Simulation summary

SevenNet-l3i5 (machine-learned potential) gives rhodium gallium germanide (Rh4Ga3Ge) (space group P4/mmm, no. 123) (remark: without LO-TO splitting) a highest-frequency Γ mode without LO–TO splitting of 210 cm^-1.
r2SCAN gives yttrium scandium gallium oxide (YSc2GaO) (space group P4/mmm, no. 123) a density of states within about 0.2 eV of the Fermi energy of 0.685 states/eV per atom, an isotropically averaged Drude plasma energy of 3.818 eV, a ħω_p,ab of 3.759 eV, a c-axis unscreened plasma energy of 3.935 eV, a direction-averaged ρλ of 13.22 10⁻¹⁶ Ω m² and an in-plane ρλ product of 13.29 10⁻¹⁶ Ω m².
PBEsol predicts that cobalt manganese nickel boride (Co2MnNiB2) (space group Fmm2, no. 42) ([001]–[100] shear strain: +1.5%) has a density of states within about 0.2 eV of the Fermi energy of 0.997 states/eV per atom, a spin polarisation in the vicinity of the Fermi level of -40.25 %, a maximum atom-resolved spin moment of 2.302 μB, a strain energy of 0.718 meV per atom and a shearing stress (τ) of 1.788 GPa.
r2SCAN predicts that scandium lanthanum aluminum silicide (ScLaAl2Si2) (space group P-3m1, no. 164) has an enthalpy of formation of -0.59 eV atom⁻¹.
HSE06 predicts that AlB3SbAs3 (space group Pm, no. 6) has a theoretical direct band gap of 1.160 eV.
MACE-MPA-0 (machine-learned potential) gives Ti3Ir2NiSi3 (space group P-62m) (remark: without LO-TO splitting) a highest-frequency Γ mode without LO–TO splitting of 320 cm^-1.
HSE06 gives tetragonal perovskite PbTiO3 a length of lattice vector a of 3.807 Å, a c-axis lattice parameter of 4.688 Å, a ρ_calc of 7.405 g/cm³, a mean nearest-neighbor separation of 1.966 Å, a shortest Ti–neighbor distance in the first coordination shell of 1.715 Å and a longest center-to-vertex distance in the Ti coordination polyhedron of 1.974 Å. Experiment gives it a = 3.904, c = 4.152 Å (tetragonal perovskite, 300 K) and a density of 7.999 g/cm³ (tetragonal, single crystal).
HSE06 gives AlBN2 (space group P-4m2, no. 115) a theoretical band gap Eg of 3.86 eV.
r2SCAN gives CdHgS2 (space group I-42d) a lowest Γ-point phonon frequency excluding acoustic modes (imaginary reported as negative) of 28.53 cm^-1.
PBEsol predicts that Ga2AlNSb2 (space group Imm2, no. 44) (remark: without LO-TO splitting) has a highest-frequency Γ mode without LO–TO splitting of 530 cm^-1.
r2SCAN gives Hf2CSn (space group R-3m, no. 166) an in-plane ρλ product of 9.438 10⁻¹⁶ Ω m² and a ρλ along the c-axis of 28.72 10⁻¹⁶ Ω m².
PBEsol gives orthorhombic CaTiO3 (space group Pnma) an ε∞ (isotropic average) of 6.285 and an orientationally averaged refractive index in the long-wavelength limit of 2.507. In experiments on CaTiO3 (Pnma), the electronic permittivity is 6 (square of refractive index) and the refractive index is 2.38 (perovskite, at 589 nm, single value).